| crystal | space group | case | theory | remark | result |
|---|---|---|---|---|---|
| clean (10$\bar{1}$0) surface of AlN | - | surface Al atom (bonded to 3 N, and to F of the adsorbate; 0.1 Å below the adsorbate-free surface's top heavy atom) beside intact adsorbed octafluorocyclobutane, adsorbed at an areal density of 1.08/nm² | r²SCAN on r²SCAN+rVV10 geometries | - | ground-state QTAIM charge of Al 2.39 e; Bader atomic charge q(Al) in the core-hole final state, hole charge counted 2.65 e |
| AlAs | - | ($\mathrm{V_{As}}$–$\mathrm{H_{i}}$) defect complex, in the q = +2 charge state | r2SCAN | - | net Bader charge of one aluminum atom located 2.0 Å from the centre of the defect 2.04 e; Al Bader charge (mean of 3 atoms, 3.1 Å from defect centre) 1.89 e; As Bader charge (mean of 3 atoms, 3.7 Å from defect centre) -1.99 e; As Bader charge (mean of 5 atoms, 4.1 Å from defect centre) -1.99 e; As Bader charge (mean of 3 atoms, 4.3 Å from defect centre) -1.99 e |
| pristine aluminum (111) substrate | - | surface Al atom (bonded to 9 Al, and to Si of the adsorbate; 0.2 Å above the adsorbate-free surface's top heavy atom) beside the adsorbed product of the step SiH3(NiPr2) → SiH3* + NiPr2*, adsorbed at an areal density of 0.91/nm² | r²SCAN on r²SCAN+rVV10 geometries | the product may have lower forms | ground-state QTAIM charge of Al 0.63 e; Bader atomic charge q(Al) in the core-hole final state, hole charge counted -1.01 e |
| excess Al atom in non-crystalline GeS$_2$ | - | charge state q = +1, lowest-energy site per supercell, averaged over supercells | r2SCAN | a learned potential made the glass; the guest binds to a flaw of the glass in some cells | Al Bader charge 2.34 e; spin moment of the whole cell (N↑ − N↓) 0.0 Bohr magnetons |
| clean α-Al$_2$O$_3$(1$\bar{1}$02) surface | - | surface Al atom (bonded to 5 O, and to Cl of the adsorbate; 0.3 Å below the adsorbate-free surface's top heavy atom) beside intact adsorbed SiMe3Cl, adsorbed at an areal density of 0.82/nm² | r²SCAN on r²SCAN+rVV10 geometries | at best metastable, as a reacted form is lower | ground-state QTAIM charge of Al 2.50 e; Bader atomic charge q(Al) in the core-hole final state, hole charge counted 2.89 e |
| HfZrO$_4$ | Pc | ($\mathrm{Al_{Zr}}$–$\mathrm{Y_{Hf}}$) defect complex, polar orthorhombic phase, Hf and Zr in alternate (001) planes, charge -2, atom: Al with 6 O at 1.86 to 2.09 Å, part of the defect | r2SCAN | - | Al Bader charge q (ground state) 2.52 e |
| ZrAl3 | I4/mmm | D023 structure | r2SCAN | - | Bader charge of Al on the site beside 8 Al and 4 Zr, the lower of its 2 distinct values -0.33 e; net Bader charge of Al on the site with 8 Al and 4 Zr nearest neighbors, higher of 2 distinct values -0.23 e; q$_{Bader}$(Al), site coordinated by 4 Zr + 8 Al -0.25 e; Zr Bader charge in its ZrAl_12 coordination unit 0.80 e |